Simulation summary

Q: What does PBE+D3(BJ) give for Cl on the Se site in 2H-tungsten diselenide (space group P6_3/mmc, hexagonal) (1-in-16 doping, with +4.5% equibiaxial strain parallel to (0001))?
A: The calculated largest gap near EF is 0.403 eV and the calculated highest occupied to lowest unoccupied eigenvalue gap is 0.000 eV.
Experiment gives undoped WSe2 (layer-type, P63/mmc) a band gap of 1.2 eV.

Task: estimate the AM05 result for Hf6FeGa2 (space group P-62m, hexagonal).
Answer: average DOS within approximately ±0.4 eV of the Fermi level 0.978 states/eV per atom

Task: estimate the PW91 result for Mg5Ag2Zn5 (space group Pm, monoclinic).
Answer: average DOS within approximately ±0.4 eV of the Fermi level 0.317 states/eV per atom

Q: What does GGA-PBE give for the (11-20) surface of Na6SiTe (space group P-6m2) (5.3 Å film)?
A: The average DOS within approximately ±0.2 eV of the Fermi level is 0.235 states/eV per atom.

Q: What does HSE06 give for the neutral W vacancy in a sheet of WSSe (36 atoms per supercell) (remark: doubtful)?
A: The ionisation energy is 5.95 eV.

Q: What does GGA-PBE give for SrPb3 (space group Pm-3m, cubic)?
A: The formation energy from the elements is -0.35 eV atom⁻¹.

Task: estimate the r²SCAN result for the neutral N vacancy in zinc germanium nitride (space group R-3m, rhombohedral) (28 atoms per supercell).
Answer: mean outward relaxation of the nearest neighbours around the defect -0.060 Å and displacement d_max of the most displaced host atom 0.219 Å

Task: estimate the GGA-PBE result for a CdZnSeTe(11-20) slab (space group R3m, rhombohedral) (19.7-Å-thick slab).
Answer: γ_surf 0.25 J/m2

Q: What does PBE0@PBE give for a 2D sheet of GaTeCl (space group Pnnm, orthorhombic) (number of layers: 2)?
A: The electron affinity χ is 3.66 eV.

Task: estimate the HSE06@PBE result for a 2D sheet of antimony selenide (space group Pnma, orthorhombic) (number of layers: 3).
Answer: calculated bandgap energy 1.23 eV
Experimentally, bulk Sb2Se3 (Pnma) has a band gap of 1.2 eV (300 K).

Task: estimate the GGA-PBEsol result for a Fe2CoNi(110) slab (space group P4/mmm, tetragonal) (4.1-Å-thick slab).
Answer: average nearest-neighbor distance 2.345 Å, film thickness (nucleus to nucleus) 2.171 Å and minimum distance between any two atoms 2.337 Å

Q: What does GGA-PBEsol give for the (11-20) surface of CdHgBe2S4 (space group P3m1) (9.3 Å film)?
A: The ionisation energy is 5.64 eV.

Task: estimate the r²SCAN result for an InGaAlSb3(010) slab (space group Cm, monoclinic) (19.9-Å-thick slab).
Answer: electron affinity χ 3.96 eV

Q: What does PBE+D3(BJ) give for a 2D sheet of AsSbCl3I3 (space group P3, trigonal) (number of layers: 2) (remark: doubtful)?
A: The ionisation energy is 6.77 eV.

Task: estimate the r²SCAN result for ZrTiN2 (space group P2/m, monoclinic).
Answer: average DOS within approximately ±0.4 eV of the Fermi level 0.366 states/eV per atom

Task: estimate the rev-vdW-DF2 result for a neutral Se-on-Mo antisite (site 3 of 4) in Mo4S3Se4Te (space group P3m1) (36-atom cell).
Answer: calculated highest occupied to lowest unoccupied eigenvalue gap 0.000 eV